DFT results

Within r2SCAN meta-GGA, ZrFeRhAl in F$\bar{4}$3m is found to have a ΔE to next VB (same spin) of 0.00 eV. Within HSE06 hybrid DFT, C10H4Cl5NO2S in P-1 is found to have a calculated E$_{g}$ (direct) of 3.19 eV and a bandgap calculated with spin–orbit coupling (SOC) of 3.15 eV. Within r2SCAN meta-GGA, Sc$_{5}$Rh$_{2}$Al$_{4}$ in Pbam is found to have an interband contribution to ε$_{2}$ at 3 eV of 13 and an interband contribution to ε$_{2}$ at 5 eV of 9.4. Within r2SCAN+rVV10, C$_{6}$H$_{16}$CaN$_{14}$O$_{10}$ in P$\bar{1}$ is found to have a formation enthalpy of -0.55 eV/atom. V$_{5}$NiPt$_{4}$ in P4/mmm was studied in r2SCAN meta-GGA, where its Drude plasma frequency equals 4.09 eV, its root-mean-square Fermi velocity equals 3.60 ×10⁵ m/s, its product of resistivity and mean free path equals 11.8 ×10⁻¹⁶ Ω m², its min. plasma freq. equals 3.92 eV, its maximum plasma frequency equals 4.17 eV and its electrical resistivity times electron mean free path (ρ·λ) for transport along the best axis equals 10.9 ×10⁻¹⁶ Ω m². Within r2SCAN meta-GGA, ZrTiAl in Cmcm is found to have a formation enthalpy of -0.34 eV/atom. BiCuIn$_{4}$Se$_{8}$ in R3m was studied in r2SCAN+rVV10, where its minimum copper–selenium bond distance d$_{min}$ equals 2.45 angstrom, its minimum indium–selenium bond distance d$_{min}$ equals 2.60 angstrom and its minimum bismuth–selenium bond distance d$_{min}$ equals 2.86 angstrom. Within r2SCAN meta-GGA, Ag$_{4}$Zn$_{5}$Sn in Immm is found to have a ρλ product along the least favorable axis of 11.4 ×10⁻¹⁶ Ω m². Within r2SCAN meta-GGA, Mg$_{2}$PdSi in R3m is found to have a ratio of absorption cross-section to particle volume for a small sphere suspended in water at wavelengths of 400 to 700 nm of 20 μm²/μm³ and a ratio of absorption cross-section to particle volume for a small sphere suspended in water at wavelengths of 700 to 1350 nm of 7.7 μm²/μm³. Within r2SCAN meta-GGA, Sc$_{3}$NbAl$_{8}$ in R3m is found to have a ratio of absorption cross-section to particle volume for a small sphere suspended in water at wavelengths of 400 to 700 nm of 12 μm²/μm³ and a ratio of absorption cross-section to particle volume for a small sphere suspended in water at wavelengths of 700 to 1350 nm of 3.4 μm²/μm³. NaSr$_{3}$CoO$_{6}$ in R$\bar{3}$c was studied in r2SCAN+U, where its magnetic moment per atom equals 0.00 Bohr magnetons per atom. SrMn$_{6}$O$_{11}$ in Cmc2$_{1}$ was studied in r2SCAN+U, where its avg. Bader vol. (Sr) equals 16.3 Å3, its avg. Bader vol. (Mn) equals 7.7 Å3 and its avg. Bader vol. (O) equals 11.7 Å3. Within r2SCAN meta-GGA, Y$_{2}$AuP$_{2}$O in C2/m is found to have a shortest P–P bond length of 2.21 angstrom, a minimum yttrium–oxygen bond distance d$_{min}$ of 2.26 angstrom and a minimum gold–phosphorus bond distance d$_{min}$ of 2.39 angstrom. NaMn2AsO6 in R3 was studied in r2SCAN+U, where its hole eff. mass (ab plane) equals 1.8 m_e and its m$_{h}$* (∥ c) equals 1.2 m_e. Sr$_{4}$Nb$_{2}$O$_{9}$ in P6$_{3}$/m was studied in r2SCAN meta-GGA, where its per-atom electron population of the occupied Nb(4d) states equals 2.6, its VBM-referenced center of mass of the occupied Nb 4d partial DOS equals -3.07 eV, its per-atom electron population of the occupied O(2p) states equals 5.1 and its VBM-referenced center of mass of the occupied O 2p partial DOS equals -1.62 eV. NaAu$_{3}$TiSe$_{4}$ in P$\bar{4}$3m was studied in r2SCAN+rVV10 shifted to the HSE06 gap, where its refractive index extrapolated to infinite wavelength equals 2.85, its ε$_{∞}$ equals 8.11, its n at 589 nm equals 3.25, its threshold energy for direct absorption of 1 per micrometer equals 1.52 eV, its calculated absorption threshold measured from the band-gap energy equals 0.51 eV and its threshold energy for direct absorption of 10 per micrometer equals 2.37 eV. Within r2SCAN meta-GGA, GdPdTl in P$\bar{6}$2m is found to have a per-atom electron population of the occupied Tl(6s) states of 1.3, a band center ε_6s − E$_{F}$ of occupied Tl states of -7.00 eV, a per-atom electron population of the occupied Tl(6p) states of 2.1 and a band center ε_6p − E$_{F}$ of occupied Tl states of -2.27 eV. Within r2SCAN+rVV10, Y$_{2}$ZnSb in Amm2 is found to have an interband contribution to ε$_{2}$ at 3 eV of 13 and an interband contribution to ε$_{2}$ at 5 eV of 9.1. Within HSE06 hybrid DFT, Tl$_{3}$Ce$_{2}$MnS$_{6}$ in C2/m is found to have a calculated VBM–CBM gap of 0.19 eV. Ca$_{3}$Rh$_{9}$Sn$_{3}$Si$_{2}$ in P$\bar{6}$2m was studied in r2SCAN meta-GGA, where its Drude plasma frequency equals 2.32 eV, its root-mean-square Fermi velocity equals 3.16 ×10⁵ m/s, its product of resistivity and mean free path equals 33.9 ×10⁻¹⁶ Ω m², its min. plasma freq. equals 1.80 eV, its maximum plasma frequency equals 3.11 eV and its electrical resistivity times electron mean free path (ρ·λ) for transport along the best axis equals 18.4 ×10⁻¹⁶ Ω m². HfRhIrCu in Pmmm was studied in r2SCAN meta-GGA, where its Hf 5d PDOS at E$_{F}$ (states/eV/Hf atom) equals 0.25, its Rh 4d PDOS at E$_{F}$ (states/eV/Rh atom) equals 1.19, its Ir 5d PDOS at E$_{F}$ (states/eV/Ir atom) equals 1.33 and its Cu 3d PDOS at E$_{F}$ (states/eV/Cu atom) equals 0.47. Within r2SCAN meta-GGA, rhombohedral Al9Ni3Er in R32 is found to have an interband contribution to ε$_{2}$ at 3 eV of 25 and an interband contribution to ε$_{2}$ at 5 eV of 8.4. Within r2SCAN meta-GGA, Mg8RhBi2 in C2/m is found to have a spectral reflectance R(λ) at 450 nm of 58 %, a spectral reflectance R(λ) at 550 nm of 56 %, a spectral reflectance R(λ) at 633 nm of 57 % and a spectral reflectance R(λ) at 650 nm of 57 %. Within HSE06 hybrid DFT, MnPdPtO$_{6}$ in P$\bar{3}$1c is found to have a calculated E$_{g}$ (direct) of 1.30 eV and a bandgap calculated with spin–orbit coupling (SOC) of 1.11 eV.